{"compound": "Si", "system": "complex of an antimony substitutional and a chlorine interstitial defect (Sb_Si–Cl_i), N↑ − N↓ equivalent to 1 μB at q = +1 and 0 μB at q = 0, higher-lying local minimum at q = 0", "method": "r2SCAN meta-GGA", "remark": "one charge is never the lowest (negative U); the pair isn't bound at some charges; one vibration describes it poorly; from an extrapolated curve; such barriers missed their lab check, and real ones can be far lower", "classical capture barrier from the configuration-coordinate curves (electron capture at charge +1) [eV]": 0.06, "Marcus capture barrier (electron capture at charge +1) [eV]": 0.00, "Marcus capture barrier (hole capture at charge 0) [eV]": 0.12}
{"compound": "amorphous oxide with a metal composition of In:Ga:Zn = 2:1:2", "system": "Zn atom (bonded to 4 O; 3.97 Å from the defect) at interstitial H (charge -1; as H on metal; nearest metals Zn at 1.6 Å, Zn at 1.7 Å, Ga at 2.8 Å, Zn at 3.3 Å and Ga at 3.3 Å)", "method": "HSE06 on r²SCAN geometries", "remark": "such values missed their lab check; a learned potential made the glass; usually not the lowest form at this charge", "quadrupole coupling C_Q of ⁶⁷Zn [MHz]": -20.6}
{"compound": "short-circuited metal-insulator-metal stack of W(110), monoclinic P21/c HfO2(001) and W(110)", "system": "8 cation planes thick, clamped to the polar phase's lattice, twofold axis a along the polar phase's long axis, bcc W strained to fit the film, abrupt single-domain model, at the narrower of its two interfaces", "method": "r²SCAN+rVV10", "remark": "not checked against measurements; the film reconstructed here", "distance from the film's outermost cations to the electrode's first plane [Å]": 2.76, "buckling of the electrode's first plane [Å]": 0.28, "Bader charge of the nearer half of the electrode [e/nm²]": 1.42, "mean Bader charge of the film's outermost O [e]": -1.27, "greatest height of the film's O beyond its outermost cations [Å]": 1.17}
{"compound": "MgO", "system": "magnesium vacancy defect (VMg), +2 charge state, total spin 2, point group close to D_4h", "method": "PBEsol on HSE06 geometries", "remark": "HSE06, which gave the structure, may spread the hole too far; not a gapped ground state in this method", "net spin on all the Mg atoms [electrons]": -0.05, "net spin on all the O atoms [electrons]": 4.05}
{"compound": "gas-phase dissociation SiH3(OEt) → SiH2(OEt) + H", "method": "PBE0-D3(BJ)//ωB97X-D3(BJ)", "remark": "not checked against measurements", "bond dissociation energy at 0 K [eV]": 3.71}
{"compound": "second transition state in the aqueous cleavage of the Si-O bond of SiF3-OB(OH)2 (a cluster model of borosilicate glass) by OH⁻", "system": "3 further explicit waters, etchant at 1 mol/L, associative path; at this point: Si-O forms", "method": "B3LYP-D4/C-PCM", "Si-O distance (bond to the leaving group) [Å]": 1.685, "magnitude of the imaginary frequency [cm-1]": 57, "Si-O distance (forming bond) [Å]": 2.996, "angle between the forming bond and the bond to the leaving group [degrees]": 74}
{"compound": "the reaction N(CH3)2* + NH3* → HN(CH3)2* + NH2* on Mo(110)", "method": "r²SCAN+rVV10//rev-vdW-DF2", "remark": "the same calculation in rev-vdW-DF2 missed its lab check", "activation barrier from the separately adsorbed reactants [eV]": 0.85}
{"compound": "amorphous In-Zn mixed oxide with a molar In-to-Zn ratio of 1:3", "system": "O atom (bonded to 4 Zn; 3.46 Å from the defect) at interstitial H (charge -1; as H on metal; nearest metals Zn at 1.6 Å, Zn at 1.9 Å, In at 2.7 Å, Zn at 2.9 Å and Zn at 2.9 Å)", "method": "LAK on r²SCAN geometries", "remark": "such values missed their lab check; a learned potential made the glass; usually not the lowest form at this charge; includes a lasting rearrangement of the glass", "quadrupole coupling C_Q of ¹⁷O [MHz]": -1.44}
{"compound": "H⁻ + CrO2H⁺ (rearranged) ion-pair channel of gas-phase CrO2H2 under electron impact", "method": "CCSD(T)//ωB97X-D3(BJ)", "remark": "not checked against measurements; some of this molecule's thresholds have a large triples correction; spin-contaminated", "thermochemical threshold energy at 0 K [eV]": 9.23}
{"compound": "amorphous Si3N4 with surface densities of 4.3 NH2 and 4.3 NH per nm²", "system": "reaction N-H* + IMe → N* and (IMe·H)* (IMe = 1,3-dimethylimidazol-2-ylidene), 1.16 nm² supercell, gas pressure 10 Pa", "method": "transition-state theory on ωB97M-V//r²SCAN+rVV10", "remark": "r2SCAN+rVV10 missed its lab check on sticking probabilities; its edge-sharing tetrahedra may be unusually reactive; one patch of a glass that a learned potential made; the product can fall back, so it assumes a further step that takes 1 s; the slab has a lower form", "log10 of the net rate per site in s⁻¹, ignoring competing reactions (150 °C)": -8.2, "log10 of the net rate per site in s⁻¹, ignoring competing reactions (250 °C)": -9.3, "log10 of the net rate per site in s⁻¹, ignoring competing reactions (350 °C)": -10.0, "log10 of the net rate per site in s⁻¹, ignoring competing reactions (450 °C)": -10.5}
{"compound": "BSG oxide with a 4:15 B-to-Si atomic ratio (simulation cell Si30B8O72)", "system": "reaction B-O + HF → B-F + H-O of one molecule with one B-O bond, average of 3 typical bonds", "method": "rev-vdW-DF2 on r²SCAN+rVV10 geometries", "remark": "barely checked against measurements; the glass is a bond-switching model; probably about 0.2 eV too low, to judge by coupled cluster on molecules; at some sites the attacked bond doesn't fully break", "transition-state energy (relative to the free gas and the empty glass) [eV]": 0.67, "activation barrier (from the molecule's lowest state beside the bond) [eV]": 1.04}
{"compound": "amorphous SiO2 with a methylated surface, used as a model of SiOCH, having 2.8 Si-CH3 and 1.4 OH per square nanometer", "system": "reaction C3H9Si* + H2 → C3H10Si + H* at a full inhibitor layer of (dimethylamino)trimethylsilane (bound by SiMe3(NMe2) + H* → SiC3H9* + C2H7N; 0.7 per nm²), 1.45 nm² supercell, gas pressure 10 Pa", "method": "transition-state theory on rev-vdW-DF2//r²SCAN+rVV10", "remark": "r2SCAN+rVV10 missed its lab check on layers' densities and losses; one patch of a glass that a learned potential made; the slab may have a lower form", "log10 of the net rate per site in s⁻¹, ignoring competing reactions (150 °C)": -27.5, "log10 of the net rate per site in s⁻¹, ignoring competing reactions (250 °C)": -21.7, "log10 of the net rate per site in s⁻¹, ignoring competing reactions (350 °C)": -17.8, "log10 of the net rate per site in s⁻¹, ignoring competing reactions (450 °C)": -15.0}
{"compound": "polar o-phase (Pca21) ZrO2 (001) film with 8 layers of metal ions and vacuum on both sides", "system": "c as the polar axis, 1×2 slab, 1 O²⁻ removed from the negative side and placed on the positive side in each 53 Å² cell", "method": "LDA on r²SCAN+rVV10 geometries", "remark": "not checked against measurements", "surface energy (mean of both faces) [J/m²]": 2.05, "energy relative to the bulk monoclinic (P21/c) phase [meV per cation]": 467.1, "energy of the crystal that it was cut from relative to the bulk monoclinic (P21/c) phase [meV per cation]": 40.1, "vacuum level at the polarization's positive face minus that at its negative face [eV]": -0.17}
{"compound": "aqueous cleavage of the B-O bond of B(OH)2-OSi(OH)3 (a cluster model of borosilicate glass) by acetic acid", "system": "with 3 extra explicit water molecules and 1 M etchant, via an associative route", "method": "ωB97M-V/C-PCM//B3LYP-D4", "remark": "this method missed its lab check", "Gibbs energy of the reactant complex relative to the separated reactants (25 °C) [kJ/mol]": 16.6, "Gibbs energy of the first transition state relative to the separated reactants (B-O forms and H transfer, 25 °C) [kJ/mol]": 66.7, "Gibbs energy of the first intermediate relative to the separated reactants (adduct, 25 °C) [kJ/mol]": 50.9, "Gibbs energy of the second intermediate relative to the separated reactants (adduct, 25 °C) [kJ/mol]": 56.9, "Gibbs energy of the third transition state relative to the separated reactants (B-O breaks, 25 °C) [kJ/mol]": 64.3, "Gibbs energy of the product complex relative to the separated reactants (25 °C) [kJ/mol]": 53.5}
{"compound": "the reaction BH2* → BH* + H* on Ir(111)", "method": "harmonic transition-state theory on r²SCAN+rVV10//rev-vdW-DF2", "remark": "the same calculation in rev-vdW-DF2 missed its lab check on barriers", "log10 of the forward rate constant in s⁻¹ (200 °C)": 12.8, "log10 of the forward rate constant in s⁻¹ (300 °C)": 12.9, "log10 of the forward rate constant in s⁻¹ (400 °C)": 12.9, "log10 of the backward rate constant in s⁻¹ (300 °C, per site at unit coverages)": 9.4}
{"compound": "neutral loss of CO on electron ionization of gaseous FeCl2(CO) (products: FeCl2⁺ + CO + 2 e⁻)", "method": "CCSD(T)//ωB97X-D3(BJ)", "remark": "not checked against measurements", "thermochemical threshold energy at 0 K [eV]": 10.62}
{"compound": "a 5-atom Sb cluster on monolayer MoS2", "system": "lowest flat-lying form", "method": "r²SCAN+rVV10", "shortest Sb-Sb distance within the cluster [Å]": 2.67, "shortest distance to a surface S atom [Å]": 3.48, "net Bader charge on the cluster [e]": 0.20, "net Hirshfeld spin moment on the cluster [μB]": 0.8, "adhesion energy against the free cluster frozen in this shape (positive if bound) [eV]": 0.92}
{"compound": "SiC (4H polytype, (0001) surface, one OH bound to each top Si)", "system": "reaction Ru(tmm)(CO)3 → Ru(tmm)(CO)2* + CO (Ru(tmm)(CO)3 = tricarbonyl(trimethylenemethane)ruthenium), slab cell with a surface area of 0.98 nm²", "method": "optB88-vdW//r²SCAN+rVV10", "remark": "not checked against measurements; on the hexagonally stacked one of this polytype's two terraces", "reaction energy (from the separated reactants to the separated products) [eV]": 0.99}
{"compound": "Cu adatom on freestanding monolayer 1T-HfS2", "method": "rev-vdW-DF2", "remark": "a shallow level, mostly set by the cell's size; depends on the cell's size; such values missed their lab check", "transition level above valence band (+1/0) [eV]": 0.98, "transition level below conduction band (+1/0) [eV]": 0.25, "transition level relative to the vacuum level (+1/0) [eV]": -5.54}
{"compound": "TiO2/ZrO2 superlattice (rutile phase, (110) stacking)", "system": "2/1 periodicity in cation planes, lattice fixed at its zero-stress parameters, space group P-1, directions as in ideal rutile with a ≤ b, single domain at T = 0 K", "method": "GGA-PBEsol", "remark": "the same calculation in r2SCAN+rVV10 missed its lab check; the rutile cell can't hold a distortion that may lower it; undoped rutile TiO2 comes out much too soft", "mean static permittivity": 73.8, "static permittivity normal to the layers": 81.2, "static permittivity along a": 52.4, "static permittivity along b": 58.5, "static permittivity along c": 111}
{"compound": "a free-standing (110) film of 6 cation layers cut from tetragonal (P42/nmc) Hf0.5Zr0.5O2", "system": "indexed on a 3.6 × 3.6 × 5.2 Å cell, Hf and Zr in alternate planes, with 2 H2O taken up on each face per 26 Å² cell", "method": "r²SCAN+rVV10", "remark": "not checked against measurements", "energy of the crystal that it was cut from relative to the bulk monoclinic (P21/c) phase [meV per cation]": 94.9}
{"compound": "gas-phase dissociation WCp(CO)(NO) → WCp(NO) + CO", "method": "r²SCAN-D4//ωB97X-D3(BJ)", "remark": "not checked against measurements; the double hybrid and the other functionals disagree; a ground state's spin is unsure", "bond dissociation energy at 0 K [eV]": 2.69}
{"compound": "CoCp(CO)2 adsorbed on hydroxylated monoclinic HfO2(-111), with 2.3 terminal OH, 2.3 bridging OH and 2.3 H2O per nm²", "system": "not dissociated, surface concentration 0.76E14 cm-2", "method": "rev-vdW-DF2//r²SCAN+rVV10", "remark": "not checked against measurements", "adsorption energy (negative if bound) [eV]": -0.63}
{"compound": "ionizing electron–GeH3(NH2) collision producing GeH3 + NH2⁺ + 2e in the gas phase", "method": "CCSD(T)//ωB97X-D3(BJ)", "remark": "not checked against measurements", "thermochemical threshold energy at 0 K [eV]": 14.69}